[r²SCAN with a full core hole] a-In-Zn-O (cation ratio In:Zn = 2:1), O atom (of a hydroxyl; neighbours In at 2.13 Å (which has 6 O), In at 2.16 Å (6 O); H at 0.992 Å; 0.99 Å from the defect) at interstitial H (charge +1; as a hydroxyl; nearest metals In at 2.6 Å, In at 2.7 Å, In at 3.0 Å, In at 3.1 Å and In at 3.1 Å) (remark: such values missed their lab check; a learned potential made the glass; includes a lasting rearrangement of the glass): shift in the O K-edge absorption threshold with respect to the same atom without the defect = 1.70 eV, O K-edge XANES centroid shift (same atom, with defect minus without) = 1.18 eV
[rev-vdW-DF2] reaction Ni(CH2CHCH2)(Cp)* → Ni(cyclo[CCHCHCHCH])(CH2CHCH2)* + H* on Ni-terminated δ-Ni2Si(100) (axes b < a < c) (remark: this method missed its lab check; an adsorbate's ring lies on the surface, and has nearly left its metal; close to its periodic image, so may depend on the cell's size; the barrier may be too low, as DFT didn't follow the whole path): activation barrier relative to the adsorbed reactant = 1.43 eV
[harmonic transition-state theory on rev-vdW-DF2] the reaction (CH3)2NNH2* → CH3N(CH2)NH2* + H* on Mo(110) precovered with 10.7 F per nm², 1.12 nm² cell (remark: this method missed its lab check on clean surfaces' barriers; the layer rearranges into a higher form than its reference, and a lower one may exist; the layer has a lower arrangement that the search missed; the barrier may be too high, as the path starts above the reactants' lowest state; may be too fast, as any rise to the separated fragments isn't counted): log10 of the rate constant of the forward reaction in s⁻¹ at 200 °C = 6.3, log10 of the rate constant of the forward reaction in s⁻¹ at 300 °C = 7.5, log10 of the rate constant of the forward reaction in s⁻¹ at 400 °C = 8.3
[r²SCAN + a Boltzmann size-effect model] Pd2In (Pnma), (001) top surface, current along [010], single crystal with fully diffuse surfaces (remark: not checked against measurements; its bulk resistivity comes from a calculation that missed its lab check): resistivity at 295 K for a film thickness of 5 nm = 20.8 μΩ-cm, resistivity at 295 K for a film thickness of 10 nm = 15.5 μΩ-cm, resistivity at 295 K for a film thickness of 20 nm = 12.6 μΩ-cm
[scalar-relativistic r²SCAN] isolated neutral Hf–Tl atom pair, lowest electronic state found, interaction energy divided by the bare nuclear Coulomb repulsion (remark: not checked against measurements): Coulomb screening function at an internuclear distance of 1 Å = 0.00388, Coulomb screening function at an internuclear distance of 1.1 Å = 0.00271
[detailed balance with unit sticking on RPBE//rev-vdW-DF2] HCHO on Si/Ti-terminated Ti5Si3(0001) (remark: the same calculation in rev-vdW-DF2 missed its lab check on binding energies; the program warned about an electronic state): log10(k_des/s⁻¹) at 200 °C = -5.8, log10(k_des/s⁻¹) at 300 °C = -1.8, log10(k_des/s⁻¹) at 400 °C = 0.9
[HSE06 on r²SCAN geometries] amorphous In2O3, O atom (bonded to 3 In; to 4 In without the defect; 3.94 Å from the defect) at an O vacancy (charge 0; the missing O was bonded to 4 In; nearest metals In at 1.9 Å, In at 2.1 Å, In at 2.3 Å, In at 2.8 Å and In at 3.9 Å) (remark: such values missed their lab check; a learned potential made the glass; the structure isn't a minimum in HSE06; it may ionize in a larger cell): ¹⁷O quadrupolar coupling constant C_Q = -4.69 MHz
[r²SCAN+rVV10//rev-vdW-DF2] the reaction SiF2N(CH3)2* → N(CH3)2* + SiF2* on Si-terminated ZrSi2(021) (axes c < a < b) (remark: not checked against measurements): energy change of the surface reaction, each species adsorbed on its own = -0.43 eV
[rev-vdW-DF2] CH3 adsorbed on the (110) facet of tetragonal-phase MoSi2 terminated by molybdenum and silicon: nearest surface Si distance from adsorbate C = 1.95 Å, nearest surface Mo distance from adsorbate C = 2.63 Å, nearest surface Mo distance from adsorbate H = 2.07 Å, length of the longest C-H bond within the adsorbed species = 1.15 Å
[r²SCAN on r²SCAN+rVV10 geometries] In0.5Ga0.5As(110) (clean surface), intact adsorbed O3, 0.69 nm⁻² coverage (remark: the alloy is an ordered stand-in; at best metastable, as a reacted form is lower): change in the vacuum energy level from the adsorbate-free to the adsorbate-covered surface = 0.33 eV
[r²SCAN] InP, pair made of a phosphorus antisite on the indium site and indium-site magnesium, charge -1, C1 symmetry, local vibrational mode: the 10th highest of 14 found about its light atoms, mostly of atoms other than the defect's P and Mg, in a phonon gap (remark: its lab check passed, but had no case like this; further local modes may be missing): harmonic wavenumber ν̃ = 264 1/cm
[ωB97X-D3(BJ)] gas-phase ligand exchange between BHCl2 and AlH3 to form BH2Cl and AlH2Cl: entropy of reaction at 298 K and 1 bar = 12.0 J/(mol K), ΔZPE of reaction = 5.9 kJ mol⁻¹
[HISS] Si dangling bond (backed by two C and one N) with added SH near the interface of nitrided SiO2 on 4H-SiC(11-20), 0.7 Å on the 4H-SiC side of interface 1 (remark: one site in one model; shallow levels aren't counted; a lower structure may be missing; its depth differs with its charge): charge state of lowest formation energy for EF from Ev to Ec of 4H-SiC = 0.00 e
[harmonic transition-state theory on rev-vdW-DF2] the reaction Ir(EtCp)(CO)2* → Ir(cyclo[C(CHCH3)CHCHCHCH])(CO)2* + H* on Ir(111) (remark: this method missed its lab check on barriers; an adsorbate's ring lies on the surface, and has nearly left its metal): log10 of the rate constant of the forward reaction in s⁻¹ at 200 °C = 8.7, log10 of the rate constant of the forward reaction in s⁻¹ at 300 °C = 9.5, log10 of the rate constant of the forward reaction in s⁻¹ at 400 °C = 10.0, log10 of the reverse rate constant in s⁻¹ at 300 °C, per site at unit coverages = 3.3
[rev-vdW-DF2] elementary step CH3CH2CH2CH2* → CH3CH2CH2CH* + H* at the Co/Si-terminated (110) surface of CoSi2 (remark: this method missed its lab check; the barrier may be too low, as DFT didn't follow the whole path): activation barrier relative to the adsorbed reactant = 0.62 eV
[r²SCAN] Al3Nb (I4/mmm), D0_22, uniaxial-stress compression along [001], lateral stresses relaxed to zero: ΔV/V0 at a compressive strain of 12% = -6.4 %, ΔV/V0 at a compressive strain of 14% = -6.5 %, ΔV/V0 at a compressive strain of 16% = -6.3 %
[LAK with a full core hole on r²SCAN geometries] a-In-Ga-O (cation ratio In:Ga = 2:1), O atom (of those within 4 Å) whose 1s level changes most at an O vacancy (charge +2) (remark: such values missed their lab check; a learned potential made the glass; some sites aren't minima in HSE06; some sites include a lasting rearrangement of the glass): mean of 35 site-resolved O K-edge NEXAFS onsets (threshold of 0.25 Mb, spectra broadened by 1 eV and calibrated to the experimental peak of ZnO) = 531.64 eV, 35-site minimum of the O K-shell photoabsorption threshold Eth (0.25 Mb crossing, 1 eV smearing, calibrated to the experimental ZnO peak position) = 530.60 eV, maximum O K-edge absorption onset over 35 sites (cross-section threshold 0.25 Mb, 1 eV broadening, calibrated to the measured ZnO peak) = 532.51 eV, 1σ dispersion in the onset position of the oxygen K absorption edge over 35 sites = 0.51 eV, average O K-edge XAS onset for the 11 atoms with 2 In and 1 Ga nearest neighbors (σ_abs = 0.25 Mb, 1 eV broadening, calibrated against the measured peak of ZnO) = 531.53 eV, average O K-edge XAS onset for the 7 atoms with 2 In and 2 Ga nearest neighbors (σ_abs = 0.25 Mb, 1 eV broadening, calibrated against the measured peak of ZnO) = 531.93 eV
[rev-vdW-DF2] dissociation of AlH(hfac)* into AlH* and hfac* on Cu(111), hfac: hexafluoroacetylacetonate (remark: this method missed its lab check; a much lower path may exist): activation barrier relative to the adsorbed reactant = 2.50 eV
[harmonic transition-state theory on r²SCAN+rVV10//rev-vdW-DF2] the reaction RuCl2(CO)3* → RuCl(CO)3* + Cl* on Al-terminated RuAl(100) precovered with 14.9 Al per nm², 1.07 nm² cell (remark: the same calculation in rev-vdW-DF2 missed its lab check on clean surfaces' barriers; the layer is metastable; a lower path, on which other bonds change too, may exist; may be too fast, as any rise to the separated fragments isn't counted): base-10 logarithm of the reactive sticking coefficient at 300 °C = 0.0
[r²SCAN on r²SCAN+rVV10 geometries] a-Ta2O5 functionalized with OH at 4.7 groups/nm², Cl atom (no bond to the surface; accepting 3 H bonds from O) of reacted SiMe3Cl (split into C3H9Si (on O) and Cl (with no bond to the surface)), 0.79 nm⁻² coverage (remark: one small patch, and a learned potential made the glass; the surface is metastable, as it has a lower form; other products may be lower): ground-state q_Bader(Cl) = -0.73 e, net Bader charge of the core-ionized chlorine atom, core-hole charge included = 0.05 e, Bader electrons gained by the adsorbate upon core-hole creation (overestimates the charge transfer) = 0.21
[LAK on r²SCAN geometries] amorphous In-Ga-Zn-O (In:Ga:Zn = 1:1:2), O atom (bonded to 2 In and 2 Zn; 3.78 Å from the defect) at interstitial H (charge -1; as a hydroxyl; nearest metals Zn at 2.5 Å, Zn at 2.5 Å, Zn at 2.7 Å, Ga at 2.8 Å and In at 3.1 Å) (remark: such values missed their lab check; a learned potential made the glass; it may ionize in a larger cell; metals trap two of the electrons, and in HSE06 such forms are almost never as stable as charge +1; includes a lasting rearrangement of the glass): ¹⁷O quadrupolar coupling constant C_Q = -1.87 MHz
[r²SCAN+rVV10//rev-vdW-DF2] surface reaction H2O2_ads → OOH_ads + H_ads on Rh(111) with 11.9 × 10¹⁴ cm⁻² of preadsorbed O, simulation cell of 1.01 nm² in the surface plane (remark: the same calculation in rev-vdW-DF2 missed its lab check on clean surfaces' barriers; the slab's lower magnetic state isn't used; the clean surface's value is doubtful): transition-state energy relative to that on the clean surface, both referenced to the gas phase = 0.66 eV
[r²SCAN on r²SCAN+rVV10 geometries] La2O3(0001) (hexagonal, hydroxylated, 10.0 OH/nm²), surface O atom (bonded to H and 2 La, and to Hf of the adsorbate; donating an H bond to O; 0.1 Å above the adsorbate-free surface's top heavy atom) beside the adsorbed product of the step O-H* + Hf(NEtMe)4 → O-Hf(NEtMe)3* + HNEtMe, 0.83 nm⁻² coverage (remark: one of several forms of this termination; the surface is metastable, as it has a lower form; the product may have lower forms; a little less sure, as it converged slowly): net Bader charge of the core-ionized oxygen atom, core-hole charge included = -0.88 e
[r²SCAN] a-In-Zn-O (cation ratio In:Zn = 1:1), O atom (bonded to 3 In and 1 Zn; 2.86 Å from the defect) at interstitial H (charge +1; as a hydroxyl; nearest metals Zn at 2.3 Å, Zn at 2.3 Å, Zn at 2.6 Å, Zn at 2.9 Å and In at 3.0 Å) (remark: not checked against measurements; a learned potential made the glass; without the cell's charged background, about 0.2 eV higher per unit of positive charge; with the core hole its sign may differ): O 1s binding energy shift without final-state effects, relative to the O average in the defect-free film = 0.57 eV, initial-state contribution to the O 1s binding energy shift, referenced to the same atom with no defect present = 0.04 eV
[r²SCAN+rVV10] a shorted capacitor of wurtzite Al0.67Sc0.33N (0001) between Pt(111) electrodes, 8 cation planes thick, ordered alloy with zigzag chains of the rarer cation, fcc Pt strained to fit the film, abrupt single-domain model, with Ta in place of the metal of the electrode's first plane at its top interface, polarized away from the top interface, at the interface that the polarization points away from (remark: not checked against measurements; an electrode reconstructed): density of atomic contacts across the interface between film-side N and electrode-side Ta = 25.3 per nm², shortest contact distance between film N and electrode Ta atoms = 2.27 Å, interatomic distance averaged over N(film)···Ta(electrode) contacts = 2.37 Å, density of atomic contacts across the interface between film-side Al and electrode-side Ta = 14.5 per nm², shortest contact distance between film Al and electrode Ta atoms = 2.71 Å, interatomic distance averaged over Al(film)···Ta(electrode) contacts = 2.91 Å
[r²SCAN] amorphous In-Ga-Zn-O (In:Ga:Zn = 1:3:6), O atom (bonded to 1 Ga and 3 Zn; 3.35 Å from the defect) at an O vacancy (charge 0; the missing O was bonded to 2 Ga and 2 Zn; nearest metals Ga at 1.5 Å, Zn at 1.6 Å, Zn at 2.3 Å, Ga at 2.7 Å and Ga at 3.5 Å) (remark: not checked against measurements; a learned potential made the glass; with the core hole its sign may differ): O 1s binding energy shift without final-state effects, relative to the O average in the defect-free film = -0.03 eV, initial-state contribution to the O 1s binding energy shift, referenced to the same atom with no defect present = 0.01 eV
[HSE06-D3(BJ)//r²SCAN+rVV10] uncovered AlN (10-10) crystal face, etch step *Al + *NH2 + HCl(g) → *Al-Cl + NH3(g) (HCl turning NH2 into NH3; once the site has reacted with 2 HCl), periodic slab with a lateral area of 0.93 nm² (remark: not checked against measurements): reaction energy ΔEr (free reactants → free products) = 0.30 eV
[ωB97X-D3(BJ)] TaH2I3···SiH3I product complex formed by gas-phase ligand exchange between TaHI4 and SiH4, spin singlet: Ta–I distance (bond broken in the reaction) = 2.92 Å, Ta–I Mayer BO (bond cleaved in the reaction) = 0.48, Si–H distance (bond broken in the reaction) = 2.63 Å, Si–H Mayer BO (bond cleaved in the reaction) = 0.03, r(Ta–H) for the bond made in the reaction = 1.74 Å, MBO of the Ta–H bond that forms in the reaction = 0.91
[r²SCAN-D4/SMD//B3LYP-D4 with no outer waters and a literature proton hydration energy] acid–base equilibrium [Ni(C2H3N3)2(H2O)4]²⁺ ⇌ H⁺ + [Ni(C2H2N3)(C2H3N3)(H2O)4]⁺ in aqueous medium, ligand, in any protonation state: 1,2,4-triazole (remark: the same calculation in ωB97M-V/SMD missed its lab check; the method's mean absolute error on like measurements is 4.0 log units): acid dissociation exponent at 25 °C = 5.9
[PBEsol] clean Si(001)-(2×1) surface, band of the Ge-H stretch of GeH bonded to three Si (one mode per cell) at the reacting site after the step H2O(g) → OH* + H* (at the two atoms of one dimer (bare Si and bare Ge)), lateral cell size 2.4 nm² (remark: not checked against measurements; the product may have lower forms; rough, from few k-points): in-plane IR intensity per cell (x + y) = 65 km/mol
[r²SCAN-D4/SMD//B3LYP-D4] aqueous cleavage of the Si-H bond of Si-H at a corner of a ten-atom cage cut from silicon and capped with H, as on a (111) face (a cluster model of silicon) by F⁻ with NH4⁺, extra explicit H2O: 3, etchant: 1 mol/L, preassociated, mechanism: associative (remark: this method missed its lab check; no saddle was found, so a constrained structure stands in for it; in ωB97M-V/SMD it lies below a neighboring minimum, so is no barrier from that side): free energy of the Si–F bond-forming transition state TS1 relative to the isolated reactants at 25 °C = 59.6 kJ mol⁻¹
[optB86b-vdW on r²SCAN geometries] B2Nb (P6/mmm), vacancy-mediated gallium diffusion, replacing niobium, with a niobium-site vacancy as its partner (remark: the same calculation in r2SCAN missed its lab check): activation energy of diffusion at a fixed vacancy concentration = 4.18 eV